orthorhombic TaFeAs(100) surface (Pnma), top layer Fe, then As / r2SCAN meta-GGA / electron work function 4.2 eV
wurtzite-stannite Cu2HgGeS4 (Pmn21), N on S's site, site 2a at 0 0.71 0.65, in the growth that favours it most / r2SCAN with HSE06 band edges / formation energy in the 0 charge state with the Fermi level at the valence band maximum 3.41 eV / formation energy in the -1 charge state with the Fermi level at the valence band maximum 3.47 eV
In4AsP3 (Amm2), O on P's site, site 4d at 0 0.25 0.62 / HSE06 hybrid DFT / donor level (0/+1) above Ev 0.98 eV / donor level (0/+1) below Ec 0.12 eV
orthorhombic CaLaAl3O7(100) surface (Cmm2), top layer half a layer of O, then AlO and, on the other side, top layer half a layer of O, then La2Al2O4 / r2SCAN meta-GGA / average surface energy of the two slab faces 1.68 J m⁻² / occupied surface-state level above the bulk VBM 1.38 eV / unoccupied surface-state position below the conduction band edge 0.58 eV / average of the principal surface stresses (mean of both faces, tension positive) 0.5 N/m
cubic TiAuIn(110) surface (F-43m), top layer TiAuIn, then TiAuIn / r2SCAN meta-GGA / change in distance of the outermost Ti atoms from the slab midplane on relaxation -0.12 Å / change in distance of the outermost Au atoms from the slab midplane on relaxation -0.06 Å / change in distance of the outermost In atoms from the slab midplane on relaxation 0.01 Å
omeiite (OsAs2), (101) surface plane, top layer As, then Os, from the bulk band edges / r2SCAN meta-GGA / E_vac − E_VBM 5.0 eV
orthorhombic BaF3(010) surface (Pmmn), top layer F, then BaF / r2SCAN meta-GGA / surface formation energy 0.4 J m⁻²
rhombohedral Ba3Ho4O9(10-11) surface (R32), top layer O, then O and Ba / r2SCAN meta-GGA (remark: 4f levels left out) / occupied surface-state level above the bulk VBM 0.18 eV / unoccupied surface-state position below the conduction band edge 0.52 eV / direction-averaged surface stress (tensile positive) 0.7 N/m